DFT results

DD-r²SCAN predicts that niobium on the hafnium site in monoclinic hafnia (net spin moment: 0 μB for charge +1, 1 μB for charge 0) (remark: such values missed their lab check) has an E_rel (q = +1, from the q = 0 geometry) of 0.95 eV, a Huang–Rhys factor in charge state +1, starting from the geometry of charge state 0 of 15, an effective phonon energy ħΩ in charge state +1, along the +1/0 configuration coordinate of 56 meV, an E_rel (q = 0, from the q = +1 geometry) of 0.97 eV, a Huang–Rhys factor in charge state 0, starting from the geometry of charge state +1 of 16 and an effective phonon energy ħΩ in charge state 0, along the +1/0 configuration coordinate of 54 meV.